the zirconium aluminum nitride Zr2AlN [R-3m] was studied in MS-B86bl, where its volume equals 16.5 Å³/atom.

Within PBEsol, the W-Pt-In compound WPt3In2 [P4/mmm] is found to have an elastic constant C33 of 263.4 GPa, an elastic constant C44 of 38.25 GPa, a Poisson's ratio (Hill average) of 0.390, a longitudinal speed of sound in a polycrystal of 3.935 km/s, a transverse speed of sound in a polycrystal of 1.672 km/s and an elastic Debye temperature of 220.8 K.

the Cr-Ni-Au-Pd compound CrNiAuPd [Pmmm] was studied in optB88-vdW (remark: doubtful: it includes the strain energy of another functional's geometry), where its energy of mixing from CrAu2Pd and CrNi2Pd in the P4/mmm structure equals 36.69 meV/atom.

Within HSE06+D3(BJ), ordered InSbTe0.5Se2.5 [Pm] is found to have a hole mass (harmonic mean over directions) of 0.358 m_e and an energy of mixing from InSbTe3 and InSbSe3 in the R3m structure of 22.38 meV/atom.

ordered InP0.8Sb0.2 [Cm] (+3% uniaxial strain along [100]) was studied in r2SCAN, where its lattice constant a equals 14.56 Å, its lattice constant b equals 4.254 Å, its lattice constant c equals 10.48 Å, its density equals 4.885 g/cm³, its mean distance to the nearest neighbour equals 2.598 Å and its shortest distance from P to its first shell of neighbours equals 2.571 Å.

the Nb-V-Rh compound Nb2VRh [P4/mmm] (+1.5% biaxial strain in the (001) plane) was studied in PET-OMAD-S (machine-learned potential), where its energy relative to the unstrained cell equals 6.443 meV/atom and its mean in-plane stress, positive in tension equals 4.426 GPa.

Within PBEsol, K4H3Br [Pmmm] is found to have a mean electronic relative permittivity of 2.768 and a long-wavelength refractive index (mean over directions) of 1.664.

Within r2SCAN+D4, Zn2CdTeO6 [R3] (remark: without LO-TO splitting) is found to have a highest zone-center phonon frequency of 711 cm-1.